compound, method, slope of the stacking-fault energy [mJ/m² per at.%], stacking-fault energy of the pure metal [mJ/m²], volume added per dissolved atom [Å³]
Ta in Cu, r²SCAN, -0.376, 51.1, 7.86
Cr in Cu, r²SCAN, -0.005, 51.1, 3.88
Zn solute in Cu, r²SCAN, -2.18, 51.1, 1.91